Calculated properties

[HSE06 at r²SCAN's lattice] boron nitride (BN) (F-43m, #216), complex of N-site S and a H interstitial defect, charge state 0, C_3v symmetry: H-B bond distance at the defect site = 1.138 angstrom